First-principles data

## 2H-stacked MoS$_{2}$ (P63/mmc) in which vanadium substitutes for 3.12% of the molybdenum atoms (impurity density 5.8×10²⁰ cm⁻³), bulk layered material, ordered neutral dopants, lattice constants fixed at pristine r2SCAN+rVV10 values, SOC neglected
LAK on r²SCAN+rVV10 geometries results
remark: not checked against measurements
energy of the conduction valley at K relative to the band edge (undoped host): 0.038 eV
change on doping in the energy of the conduction valley at K relative to the band edge: -0.016 eV

## pristine (-111) facet of m-HfO$_{2}$, surface O atom (bonded to 3 Hf, and to Sn of the adsorbate; 0.5 Å below the adsorbate-free surface's top heavy atom) beside the adsorbed product of the step Sn(NMe2)4 → Sn(NMe2)3* + NMe2*, 0.76 nm⁻² coverage
PBEsol ΔSCF on r²SCAN+rVV10 geometries results
remark: its lab check passed, but had no case like this; the product may have lower forms
core-level O 1s binding energy (from the vacuum level of the adsorbate-free surface, calibrated to one measured line): 535.53 eV
core-level O 1s binding-energy shift (relative to the substrate's own line): -0.12 eV

## H-terminated Si(100)-(2×1) (one H per dimer atom) after addition of 2.5 HF per nm², recoil ejection of F from the surface, outermost F coordinated to 1 Si of the surface, kicked straight out along the normal, lateral cell area 1.18 nm², 0 K
r²SCAN+rVV10 on r²SCAN geometries results
remark: the same calculation in r2SCAN missed its lab check on differences between elements' cohesive energies
frozen-atom removal energy (to take neutral F far away with every atom frozen): 6.69 eV

## cassiterite (O$_{2}$Sn), cobalt-for-tin substitution (Co$_{\mathrm{Sn}}$), charge +1, spin 1, about C2v symmetry, nucleus: Co with 6 O at 1.81 to 1.99 Å, part of the defect and with the most spin
r²SCAN on HSE06 geometries results
remark: not checked against measurements; the ground state is unsure
quadrupole coupling eQVzz/h of ⁵⁹Co: -111 MHz

## InP(100)-(2×2), ending in P dimers with one H each, recoil ejection of H from the surface, 1.39 nm² slab at 0 K, outermost H with 1 bond to substrate P, launched at 3.532 eV along the outward normal, single run
r²SCAN molecular dynamics results
gain in potential energy (at 2.22 fs): 1.27 eV
gain in potential energy (at 5.36 fs): 2.63 eV
gain in potential energy (at 10.44 fs): 3.12 eV
gain in potential energy (at 18.03 fs): 3.28 eV

## amorphous phase of LaAlO$_{3}$, reaction La-O + HBr → La-Br + H-O of one molecule with one La-O bond, at one 2.32 Å bond picked for a low product, with the attacked La bonded to 6 O, and the leaving O to 4 La at angles of 108°, 112° and 126° to the bond, in the product
r²SCAN+rVV10 results
remark: a learned potential made the glass; other bonds change too; the molecule falls apart with no barrier; the attacked bond doesn't fully break
Bader charge of the attacked La: 2.16 e
Bader charge of the leaving O: -1.39 e
Bader charge of the molecule's Br: -0.70 e
Bader charge of the transferred H: 0.62 e

## NbSi$_{2}$ (P6$_{2}$22), antimony hopping between interstitial positions
DFT (r2SCAN) results
remark: not checked against measurements
migration barrier (along [001]): 2.44 eV
migration barrier (in all three dimensions): 2.77 eV
solution energy at the highest saddle (against bulk Sb): 6.93 eV

## the reaction Ti(CH3)2Cp2* → Ti(CH3)Cp2* + CH3* on Si-terminated C54-TiSi2(111) precovered with 5.5 I per nm², 1.82 nm² cell
harmonic transition-state theory on RPBE//rev-vdW-DF2 results
remark: the surface itself rearranges; no saddle, and the path may rise further; may be too fast, as any rise to the separated fragments isn't counted; the reactant is unbound in this method, so this means little
log10 of the forward rate constant in s⁻¹ (200 °C): 4.6
log10 of the forward rate constant in s⁻¹ (300 °C): 5.8
log10 of the forward rate constant in s⁻¹ (400 °C): 6.7